According to HSE06 + SOC, stannite Ag<sub>2</sub>CdS<sub>4</sub>Sn has a n<sub>i</sub> at 900 K of 1.2e+16 cm⁻³.
At the HSE06 + SOC level, Ag3AsO4 in R3c shows a n<sub>i</sub> at 900 K of 2.9e+16 cm⁻³.
According to HSE06 + SOC, chalcopyrite BeGeP<sub>2</sub> has a n<sub>i</sub> at 900 K of 3.9e+15 cm⁻³.
At the r2SCAN + SOC level, BaZnTiSe4 in P4/nbm shows a n<sub>i</sub> at 900 K of 1.4e+15 cm⁻³.
At the r2SCAN + SOC level, kesterite-type Cu<sub>2</sub>Se<sub>4</sub>SiZn (remark: The undoped crystal's own electrons and holes change the coefficient by 10 μV/K or more up to 10¹⁸ per cm³ at 900 K, and the second set's often at heavier doping and lower temperature too. Those values hang on the gap, and on giving electrons and holes the same relaxation time. r2SCAN usually makes a gap too narrow. HSE06 gives these bands a gap of 1.87 eV) shows a n<sub>i</sub> at 600 K of 6.2e+14 cm⁻³ and a n<sub>i</sub> at 900 K of 5.1e+16 cm⁻³.
According to HSE06 + SOC, monoclinic O<sub>4</sub>Se<sub>4</sub>TiY<sub>4</sub> in C2/m, no. 12 has a n<sub>i</sub> at 600 K of 1.8e+15 cm⁻³ and a n<sub>i</sub> at 900 K of 1.7e+17 cm⁻³.
According to r2SCAN + SOC, rhombohedral Bi<sub>2</sub>MgSe<sub>4</sub> in R-3m, no. 166 (remark: The undoped crystal's own electrons and holes change the coefficient by 10 μV/K or more up to 10¹⁸ per cm³ at 600 K and up to 10¹⁹ at 900 K, and the second set's often at heavier doping and lower temperature too. Those values, of which some even have their sign reversed, hang on the gap, and on giving electrons and holes the same relaxation time. r2SCAN usually makes a gap too narrow. HSE06 gives these bands a gap of 0.51 eV) has a n<sub>i</sub> at room temperature of 2.2e+15 cm⁻³, a n<sub>i</sub> at 600 K of 3.4e+17 cm⁻³ and a n<sub>i</sub> at 900 K of 2.8e+18 cm⁻³.
At the HSE06 + SOC level, hexagonal InSSeY in P-6m2, no. 187 shows a n<sub>i</sub> at 600 K of 3.9e+14 cm⁻³ and a n<sub>i</sub> at 900 K of 4e+16 cm⁻³.
According to HSE06 + SOC, triclinic In<sub>2</sub>S<sub>2</sub>Te<sub>2</sub>Zn in P1, no. 1 has a n<sub>i</sub> at 900 K of 6.6e+14 cm⁻³.
At the HSE06 + SOC level, tetragonal Ba<sub>2</sub>S<sub>2</sub>Se<sub>2</sub>Ti in I4/mmm, no. 139 shows a n<sub>i</sub> at room temperature of 1.6e+16 cm⁻³, a n<sub>i</sub> at 600 K of 1.5e+18 cm⁻³ and a n<sub>i</sub> at 900 K of 9.5e+18 cm⁻³.
At the r2SCAN + SOC level, rhombohedral AgInSe<sub>2</sub> in R3m, no. 160 (remark: The undoped crystal's own electrons and holes change the coefficient by 10 μV/K or more up to 10²⁰ per cm³ at 300 K, up to 10²¹ at 600 K and up to 10²¹ at 900 K, and the second set's often at heavier doping and lower temperature too. Those values, of which some even have their sign reversed, hang on the overlap, and on giving electrons and holes the same relaxation time. r2SCAN can close a real gap. HSE06 gives these bands no gap) shows a n<sub>i</sub> at room temperature of 1.6e+20 cm⁻³, a n<sub>i</sub> at 600 K of 2.4e+20 cm⁻³ and a n<sub>i</sub> at 900 K of 3.3e+20 cm⁻³.
According to r2SCAN + SOC, monoclinic ordered Hf<sub>0.5</sub>Ti<sub>0.5</sub>S<sub>2</sub> in P2/m, no. 10 (remark: The undoped crystal's own electrons and holes change the coefficient by 10 μV/K or more up to 10¹⁹ per cm³ at 600 K and up to 10¹⁹ at 900 K, and the second set's often at heavier doping and lower temperature too. Those values hang on the gap, and on giving electrons and holes the same relaxation time. r2SCAN usually makes a gap too narrow. HSE06 gives these bands a gap of 1.08 eV) has a n<sub>i</sub> at room temperature of 1.6e+15 cm⁻³, a n<sub>i</sub> at 600 K of 1e+18 cm⁻³ and a n<sub>i</sub> at 900 K of 1.2e+19 cm⁻³.
According to r2SCAN + SOC, orthorhombic Au<sub>2</sub>BaS<sub>4</sub>Si in I222, no. 23 has a n<sub>i</sub> at 600 K of 3.9e+14 cm⁻³ and a n<sub>i</sub> at 900 K of 2.9e+16 cm⁻³.
At the r2SCAN + SOC level, 2-MnP<sub>4</sub> (remark: The undoped crystal's own electrons and holes change the coefficient by 10 μV/K or more up to 10¹⁸ per cm³ at 600 K and up to 10²⁰ at 900 K, and the second set's often at heavier doping and lower temperature too. Those values, of which some even have their sign reversed, hang on the gap, and on giving electrons and holes the same relaxation time. r2SCAN usually makes a gap too narrow. HSE06 gives these bands a gap of 1.52 eV) shows a n<sub>i</sub> at room temperature of 2.6e+14 cm⁻³, a n<sub>i</sub> at 600 K of 4.7e+17 cm⁻³ and a n<sub>i</sub> at 900 K of 8.7e+18 cm⁻³.
At the HSE06 + SOC level, orthorhombic BiO<sub>4</sub>Sc in Cmmm, no. 65 shows a n<sub>i</sub> at 900 K of 8e+14 cm⁻³.
At the r2SCAN + SOC level, Zn2GeSiAs4 in I-42m (remark: The undoped crystal's own electrons and holes change the coefficient by 10 μV/K or more up to 10¹⁹ per cm³ at 300 K, up to 10²⁰ at 600 K and up to 10²⁰ at 900 K, and the second set's often at heavier doping and lower temperature too. Those values, of which some even have their sign reversed, hang on the overlap, and on giving electrons and holes the same relaxation time. r2SCAN can close a real gap. HSE06 gives these bands a gap of 0.35 eV) shows a n<sub>i</sub> at room temperature of 4.1e+18 cm⁻³, a n<sub>i</sub> at 600 K of 1.4e+19 cm⁻³ and a n<sub>i</sub> at 900 K of 3.2e+19 cm⁻³.
At the HSE06 + SOC level, Hg3BeTe4 in I-42m shows a n<sub>i</sub> at room temperature of 1.2e+13 cm⁻³, a n<sub>i</sub> at 600 K of 1.6e+16 cm⁻³ and a n<sub>i</sub> at 900 K of 2.4e+17 cm⁻³.
According to r2SCAN + SOC, monoclinic AuPSr<sub>2</sub> in P2<sub>1</sub>/m, no. 11 (remark: The undoped crystal's own electrons and holes change the coefficient by 10 μV/K or more up to 10¹⁹ per cm³ at 900 K, and the second set's often at heavier doping and lower temperature too. Those values hang on the gap, and on giving electrons and holes the same relaxation time. r2SCAN usually makes a gap too narrow. HSE06 gives these bands a gap of 1.18 eV) has a n<sub>i</sub> at 600 K of 9e+15 cm⁻³ and a n<sub>i</sub> at 900 K of 4.9e+17 cm⁻³.
According to r2SCAN + SOC, YCuO3 in Pbcm (remark: The undoped crystal's own electrons and holes change the coefficient by 10 μV/K or more up to 10¹⁸ per cm³ at 900 K, and the second set's often at heavier doping and lower temperature too. Those values hang on the gap, and on giving electrons and holes the same relaxation time. r2SCAN usually makes a gap too narrow. HSE06 gives these bands a gap of 2.53 eV) has a n<sub>i</sub> at 900 K of 3.6e+17 cm⁻³.
At the r2SCAN + SOC level, orthorhombic PbS<sub>3</sub>Sn in Pnma, no. 62 (remark: The undoped crystal's own electrons and holes change the coefficient by 10 μV/K or more up to 10¹⁸ per cm³ at 900 K, and the second set's often at heavier doping and lower temperature too. Those values hang on the gap, and on giving electrons and holes the same relaxation time. r2SCAN usually makes a gap too narrow. HSE06 gives these bands a gap of 1.56 eV) shows a n<sub>i</sub> at 600 K of 1.5e+15 cm⁻³ and a n<sub>i</sub> at 900 K of 1.3e+17 cm⁻³.
According to HSE06 + SOC, high-temperature Ge<sub>3</sub>Ru<sub>2</sub> has a n<sub>i</sub> at 600 K of 4.8e+16 cm⁻³ and a n<sub>i</sub> at 900 K of 1.1e+18 cm⁻³.
According to r2SCAN + SOC, tetragonal GePt<sub>3</sub> in I4/mcm, no. 140 (remark: The undoped crystal's own electrons and holes change the coefficient by 10 μV/K or more up to 10²¹ per cm³ at 300 K, up to 10²¹ at 600 K and up to 10²¹ at 900 K, and the second set's often at heavier doping and lower temperature too. Those values hang on the overlap, and on giving electrons and holes the same relaxation time. HSE06 gives these bands no gap) has a n<sub>i</sub> at room temperature of 2.8e+20 cm⁻³, a n<sub>i</sub> at 600 K of 4.5e+20 cm⁻³ and a n<sub>i</sub> at 900 K of 7e+20 cm⁻³.
According to r2SCAN + SOC, tetragonal La<sub>2</sub>N<sub>6</sub>SrTa<sub>2</sub> in I4/mmm, no. 139 (remark: The undoped crystal's own electrons and holes change the coefficient by 10 μV/K or more up to 10¹⁹ per cm³ at 600 K and up to 10²⁰ at 900 K, and the second set's often at heavier doping and lower temperature too. Those values, of which some even have their sign reversed, hang on the gap, and on giving electrons and holes the same relaxation time. r2SCAN usually makes a gap too narrow. HSE06 gives these bands a gap of 0.85 eV) has a n<sub>i</sub> at room temperature of 3.4e+16 cm⁻³, a n<sub>i</sub> at 600 K of 3.4e+18 cm⁻³ and a n<sub>i</sub> at 900 K of 2e+19 cm⁻³.
According to HSE06 + SOC, monoclinic CuSbSe<sub>3</sub>Sn in P2<sub>1</sub>/m, no. 11 has a n<sub>i</sub> at room temperature of 8.2e+13 cm⁻³, a n<sub>i</sub> at 600 K of 1.7e+17 cm⁻³ and a n<sub>i</sub> at 900 K of 2.9e+18 cm⁻³.
According to r2SCAN + SOC, rhombohedral BaBiO<sub>3</sub> (remark: The undoped crystal's own electrons and holes change the coefficient by 10 μV/K or more up to 10¹⁸ per cm³ at 300 K, up to 10²⁰ at 600 K and up to 10²⁰ at 900 K, and the second set's often at heavier doping and lower temperature too. Those values, of which some even have their sign reversed, hang on the gap, and on giving electrons and holes the same relaxation time. r2SCAN usually makes a gap too narrow. HSE06 gives these bands a gap of 0.67 eV) has a n<sub>i</sub> at room temperature of 1.8e+17 cm⁻³, a n<sub>i</sub> at 600 K of 7.5e+18 cm⁻³ and a n<sub>i</sub> at 900 K of 3.1e+19 cm⁻³.
According to HSE06 + SOC, rhombohedral AsGePZn in R3m, no. 160 has a n<sub>i</sub> at room temperature of 1.7e+18 cm⁻³, a n<sub>i</sub> at 600 K of 7.1e+18 cm⁻³ and a n<sub>i</sub> at 900 K of 1.7e+19 cm⁻³.
At the HSE06 + SOC level, orthorhombic Cs<sub>2</sub>P<sub>3</sub> in Fmmm, no. 69 shows a n<sub>i</sub> at 900 K of 3.2e+16 cm⁻³.
According to HSE06 + SOC, CrB-type BNb has a n<sub>i</sub> at room temperature of 3.3e+21 cm⁻³, a n<sub>i</sub> at 600 K of 3.3e+21 cm⁻³ and a n<sub>i</sub> at 900 K of 3.4e+21 cm⁻³.
According to HSE06 + SOC, monoclinic ordered AgIn<sub>0.5</sub>Ga<sub>0.5</sub>TeSe in C2, no. 5 has a n<sub>i</sub> at 600 K of 7.3e+14 cm⁻³ and a n<sub>i</sub> at 900 K of 4e+16 cm⁻³.
According to HSE06 + SOC, monoclinic S<sub>6</sub>ScSr<sub>2</sub>Ta in P2<sub>1</sub>/c, no. 14 has a n<sub>i</sub> at 900 K of 5.5e+15 cm⁻³.
According to HSE06 + SOC, trigonal CuGaSe<sub>2</sub> in P3m1, no. 156 has a n<sub>i</sub> at room temperature of 2.1e+19 cm⁻³, a n<sub>i</sub> at 600 K of 5.8e+19 cm⁻³ and a n<sub>i</sub> at 900 K of 9.7e+19 cm⁻³.
At the r2SCAN + SOC level, orthorhombic CaO<sub>4</sub>Sn<sub>2</sub> in Imma, no. 74 shows a n<sub>i</sub> at 900 K of 1.4e+15 cm⁻³.